Compound & Case & Functional & Remark & Principal ⁶⁹Ga hyperfine value (smallest in size) [MHz] & Principal ⁶⁹Ga hyperfine value (middle in size) [MHz] & Principal ⁶⁹Ga hyperfine value (largest in size) [MHz] \\
\hline
m-zirconia & vacancy–gallium defect pair (V$_{\mathrm{O}}$–Ga$_{\mathrm{Zr}}$), charge +2, spin 1/2, on the O site with 3 Zr at a mean 2.09 Å, about C1 symmetry, nucleus: Ga with 5 O at 1.92 to 2.03 Å, part of the defect, 1.97 Å from the atom with the most spin & DFT-HSE06 & the isotropic part lacks core polarization & -79.1 & -80.9 & -82.0 \\
α-gallium nitride & nitrogen–iron defect pair (N$_{\mathrm{i}}$–Fe$_{\mathrm{Ga}}$), charge 0, spin 2, about Cs symmetry, nucleus: Ga with 4 N at 1.94 to 1.96 Å, 3.16 Å from the atom with the most spin, mean of 2 alike & DFT-HSE06 & the isotropic part lacks core polarization & 7.20 & 8.23 & 10.6 \\
monoclinic gallium oxide & indium–calcium defect pair (In$_{\mathrm{Ga}}$–Ca$_{\mathrm{Ga}}$), charge +1, spin 1, on the Ga site with 6 O at a mean 2.00 Å and the Ga site with 6 O at a mean 2.00 Å, about C1 symmetry, nucleus: Ga with 6 O at 1.93 to 2.07 Å, 5.26 Å from the atom with the most spin & DFT-HSE06 & the isotropic part lacks core polarization & -21.8 & -22.3 & -23.0 \\